DFT results

* BaPd₂Ge₃ (Cmcm): DFT (r2SCAN) mean Bader basin volume V_Bader of Ba 25.7 Å^3, mean Bader basin volume V_Bader of Pd 21.3 Å^3, mean Bader basin volume V_Bader of Ge 20.9 Å^3
* Ca₃Bi₅ (I4̄m2): r²SCAN+rVV10 mean Bader basin volume V_Bader of Ca 15.8 Å^3, mean Bader basin volume V_Bader of Bi 39.2 Å^3
* delta-GaSe (P63mc): r²SCAN+rVV10 mean Bader basin volume V_Bader of Ga 17.2 Å^3, mean Bader basin volume V_Bader of Se 31.9 Å^3
* La₂Rh₄AuAs₃ (P4̄m2): DFT (r2SCAN) mean Bader basin volume V_Bader of La 20.6 Å^3, mean Bader basin volume V_Bader of Rh 18.6 Å^3, mean Bader basin volume V_Bader of Au 19.9 Å^3, mean Bader basin volume V_Bader of As 18.0 Å^3
* CaNi₃P₂ (C2/m): DFT (r2SCAN) mean Bader basin volume V_Bader of Ca 12.5 Å^3, mean Bader basin volume V_Bader of Ni 11.7 Å^3, mean Bader basin volume V_Bader of P 17.3 Å^3
* ScPtGaSi (C2/m): DFT (r2SCAN) mean Bader basin volume V_Bader of Sc 11.0 Å^3, mean Bader basin volume V_Bader of Pt 23.3 Å^3, mean Bader basin volume V_Bader of Ga 15.9 Å^3, mean Bader basin volume V_Bader of Si 14.6 Å^3
* SrMg₃Pd (P2₁/m): DFT (r2SCAN) mean Bader basin volume V_Bader of Sr 21.1 Å^3, mean Bader basin volume V_Bader of Mg 19.4 Å^3, mean Bader basin volume V_Bader of Pd 45.1 Å^3
* CsKInCl₃ (C2/m): r²SCAN+rVV10 mean Bader basin volume V_Bader of Cs 38.9 Å^3, mean Bader basin volume V_Bader of K 22.5 Å^3, mean Bader basin volume V_Bader of In 32.6 Å^3, mean Bader basin volume V_Bader of Cl 36.1 Å^3